| crystal | space group | system | theory | remark | result | experimental value |
|---|---|---|---|---|---|---|
| hexagonal GeO2 | - | (0001) surface plane, 9.4 Å thick film | DFT-LDA | - | electron affinity (EA) 5.5 eV | - |
| CuPt-ordered Ga2PAs | - | - | SevenNet-0+D3(BJ) (machine-learned potential) | - | mean atomic volume 21 Å^3/atom | - |
| monoclinic WTaS4 | Cm | nanosheet, 2L | PBE+D3(BJ) | - | cleavage energy Ecl 0.6 J/m2 | - |
| cubic ZrCs2I6 | Fm-3m | (111) surface plane, 13.3 Å thick film | r2SCAN meta-GGA | - | mean NN distance 3.139 Å; separation of the film's two opposite outermost atomic planes 10.18 Å; shortest interatomic contact 2.861 Å | - |
| Al2In2Se3Te3 | - | nanosheet | BLYP | - | calculated largest gap near EF 0.273 eV; calculated HOMO-LUMO energy gap ΔEHL 0.273 eV | - |
| L10 NiCo | - | (110) surface plane, 5.1 Å thick film | MEAM (force field) | - | surface energy per unit area 2.0 J/m2 | - |
| half-Heusler HfPtGe | F-43m | - | HSE06 hybrid DFT | - | calculated lowest direct band-gap energy E_dir 2.160 eV | - |
| tetragonal WSi2 | - | (001) surface plane, 7.8 Å thick film | optB88-vdW | - | vacuum work function 4.7 eV | WSi2 (I4/mmm): work function = 4.7 eV (300 K) |
| rhombohedral Ni2LaSi | R-3m | (11-20) surface plane, 8.0 Å thick film | rVV10 | - | electronic DOS in a window of about ±0.2 eV centered on the Fermi energy 0.807 states/eV per atom | - |
| monoclinic CrFeSi2 | P21 | - | MACE-MPA-0 (machine-learned potential) | - | mean atomic volume 12 Å^3/atom | - |
| monoclinic GeSi2O6 | C2 | neutral V_Ge center, 36-atom supercell | r2SCAN meta-GGA | - | calculated largest gap near EF 3.334 eV; calculated HOMO-LUMO energy gap ΔEHL 1.420 eV | - |
| PtNi3Al4 | P4/mmm | (110) surface, 10.2 Å film | DFT-LDA | - | calculated VBM–CBM gap 0.0 eV | - |
| hexagonal GaInS2 | P63mc | - | PBE+D3(BJ) | - | heat of formation -0.6 eV atom⁻¹ | - |
| Au | Fm-3m | neutral O interstitial, 27-atom cell | DFT (PBEsol) | doubtful | electronic DOS in a window of about ±0.4 eV centered on the Fermi energy 0.358 states/eV per atom | - |
| CaAg | Cmcm | (001) surface, 9.4 Å film | r²SCAN+rVV10 | - | electronic DOS in a window of about ±0.2 eV centered on the Fermi energy 0.540 states/eV per atom | - |
| Ti2Ag | I4/mmm | In substituting for Ag, 1 in 9 | SevenNet-l3i5 (machine-learned potential) | - | ΔE_sub -0.2 eV | - |